Ca6Nb2S11 in P-3; r2SCAN meta-GGA; net magnetic moment μ: 0.0 μB per atom
Cu3PdO4 in P2/m; r2SCAN meta-GGA; mass density: 6.70 g/cc; formation energy ΔEcp relative to the most competing phases: 3 meV per atom; cohesive energy Ec: 4.12 eV atom⁻¹; D(EF): 0.03 per eV per atom
Cs2 Sn1 Zn1 in Pmma, #51; HSE06 hybrid DFT; theoretical Eg: 0.2 eV
GdTi3Te6 in R-3; r²SCAN+rVV10; highest magnetic moment on any atom: 7.10 μB; saturation magnetic polarisation Js: 0.40 T; absolute DOS spin polarization at EF: 100 %; energy advantage of parallel spin alignment over the best alternative arrangement: 15 meV per magnetic atom
TlSbP2Se6 in P21; r²SCAN+rVV10; formation energy per atom: -0.3 eV atom⁻¹
B1 Cu2 Lu1 S4 in I-42m, #121; r2SCAN meta-GGA; formation energy per atom: -0.9 eV atom⁻¹
VMoSeS3 in P3m1; r²SCAN+rVV10; modulus of rigidity: 33 GPa; modulus of elasticity: 81 GPa
F7 Gd2 Rb1 in C2/m, #12; DFT (PBE); highest magnetic moment on any atom: 6.83 μB; saturation magnetic polarisation Js: 1.11 T; energy advantage of parallel spin alignment over the best alternative arrangement: 0.0 meV per magnetic atom
I6 Nb2 Se1 in Cc, #9; r²SCAN+rVV10; formation energy per atom: -0.6 eV atom⁻¹
Cl6 Pb1 Pt1 in F-43m, #216; r2SCAN meta-GGA; net magnetic moment μ: 0.0 μB per atom
As1 Mn2 Te1 Tl1 in I4mm, #107, transition: Néel; r²SCAN+rVV10 fit to orders; Weiss constant from a fit to ordered spin states: -2120 K
Sc5MnSi4 in C2/m; DFT (PBE); V/N: 18 A^3/atom